Simulation summary

According to PET-OMat-S (machine-learned potential), a 2D slab of hafnium zirconium tin telluride HfZrSn2Te8 has a ΔE_mix vs. isostructural 2D ZrSnTe4 and 2D HfSnTe4 of -0.163 meV per atom.